Computed values

Q: What does a collision-limit estimate on PBE0-D3(BJ) give for the gas-phase reaction W(NtBu)2Me2 → W(NtBu)2Me + Me (remark: not checked against measurements)?
A: The log₁₀ of the upper-bound high-pressure-limit rate coefficient in s⁻¹ at 200 °C is -17.2, the log₁₀ of the upper-bound high-pressure-limit rate coefficient in s⁻¹ at 300 °C is -10.9 and the log₁₀ of the upper-bound high-pressure-limit rate coefficient in s⁻¹ at 400 °C is -6.6.

Task: estimate the a collision-limit estimate on ωB97M(2)//PBE0-D3(BJ) result for the gas-phase reaction [ZrH4]2 → 2 ZrH4 (remark: not checked against measurements).
Answer: log₁₀ of the upper-bound high-pressure-limit rate coefficient in s⁻¹ at 200 °C -4.0, log₁₀ of the upper-bound high-pressure-limit rate coefficient in s⁻¹ at 300 °C -0.4 and log₁₀ of the upper-bound high-pressure-limit rate coefficient in s⁻¹ at 400 °C 2.0

Q: What does a collision-limit estimate on CCSD(T)//PBE0-D3(BJ) give for the gas-phase reaction GeH3(SiH3) → GeH2(SiH3) + H (remark: not checked against measurements)?
A: The log₁₀ of the upper-bound high-pressure-limit rate coefficient in s⁻¹ at 200 °C is -20.7, the log₁₀ of the upper-bound high-pressure-limit rate coefficient in s⁻¹ at 300 °C is -14.1 and the log₁₀ of the upper-bound high-pressure-limit rate coefficient in s⁻¹ at 400 °C is -9.4.

Q: What does a collision-limit estimate on PBE0-D3(BJ) give for the gas-phase reaction [ZrCl4]2 → 2 ZrCl4 (remark: not checked against measurements; at the collision or kT/h limit)?
A: The log₁₀ of the upper-bound high-pressure-limit rate coefficient in s⁻¹ at 200 °C is 13.0.

Q: What does a collision-limit estimate on CCSD(T)//PBE0-D3(BJ) give for the gas-phase reaction In(NMe2)2 → In(NMe2) + NMe2 (remark: not checked against measurements; the program warned about an electronic state)?
A: The log₁₀ of the upper-bound high-pressure-limit rate coefficient in s⁻¹ at 200 °C is 12.1.

Q: What does a collision-limit estimate on ωB97M-V//PBE0-D3(BJ) give for the gas-phase reaction CoCp(CO)(OH2) → CoCp(OH2) + CO (remark: not checked against measurements; a ground state's spin is unsure)?
A: The log₁₀ of the upper-bound high-pressure-limit rate coefficient in s⁻¹ at 200 °C is 4.2, the log₁₀ of the upper-bound high-pressure-limit rate coefficient in s⁻¹ at 300 °C is 6.5 and the log₁₀ of the upper-bound high-pressure-limit rate coefficient in s⁻¹ at 400 °C is 8.1.

Q: What does a collision-limit estimate on ωB97M-V//PBE0-D3(BJ) give for the gas-phase reaction [In(OMe)]2 → 2 In(OMe) (remark: not checked against measurements)?
A: The log₁₀ of the upper-bound high-pressure-limit rate coefficient in s⁻¹ at 200 °C is 0.9, the log₁₀ of the upper-bound high-pressure-limit rate coefficient in s⁻¹ at 300 °C is 3.8 and the log₁₀ of the upper-bound high-pressure-limit rate coefficient in s⁻¹ at 400 °C is 5.9.

Q: What does a collision-limit estimate on ωB97M(2)//PBE0-D3(BJ) give for the gas-phase reaction GeH3(NEt2) → GeH2(NEt2) + H (remark: not checked against measurements)?
A: The log₁₀ of the upper-bound high-pressure-limit rate coefficient in s⁻¹ at 200 °C is -20.0, the log₁₀ of the upper-bound high-pressure-limit rate coefficient in s⁻¹ at 300 °C is -13.6 and the log₁₀ of the upper-bound high-pressure-limit rate coefficient in s⁻¹ at 400 °C is -9.1.